Calculated properties

Crystal  Space group  System  Method  Result
ScRh2NiB  P4/mmm  -3% biaxial strain in the (110) plane  TPSS  DOS near E_F (about ±0.2 eV) 0.057 states/eV per atom
SrCo2Ge2  I4/mmm  -  BEEF-vdW  DOS near E_F (about ±0.2 eV) 0.526 states/eV per atom
ScPtAl  P-62m  lattice parameters set to ScPtGa values  vdW-DF-cx  DOS near E_F (about ±0.2 eV) 0.671 states/eV per atom
AuSi  Immm  lattice parameters set to CuSi values  HSEsol  DOS near E_F (about ±0.2 eV) 0.150 states/eV per atom
TaNi6Sn  P4/mmm  +2% biaxial strain in the (110) plane  r2SCAN meta-GGA  DOS near E_F (about ±0.2 eV) 0.586 states/eV per atom; strain energy E_s 11.60 meV per atom; ⟨σ_∥⟩ (tension positive) 7.267 GPa
VTa2B2  P4/mbm  -  r2SCAN meta-GGA  DOS near E_F (about ±0.2 eV) 0.297 states/eV per atom
Pd3Ag  I4/mmm  -  r2SCAN+D3(BJ)  DOS near E_F (about ±0.2 eV) 1.269 states/eV per atom; avg. Fermi velocity v_F 2.575 10⁵ m/s; intraband plasma frequency ω_p (isotropic average) 4.966 eV; bare in-plane plasma frequency ω_p,ab 5.372 eV; orientation-averaged ρλ product 8.235 10⁻¹⁶ Ω m²; ρλ figure of merit for basal-plane transport 7.562 10⁻¹⁶ Ω m²
YZrIr2Al  I-4m2  -  HSE06 hybrid DFT  DOS near E_F (about ±0.2 eV) 0.587 states/eV per atom